DFT results

| Compound | Symmetry | Theory | Energy of mixing from WTiO4 and NbTiO4 in the Cmmm structure [meV/atom] |
|---|---|---|---|
| NbWTi2O8 | Immm, no. 71 | PBEsol | -0.487 |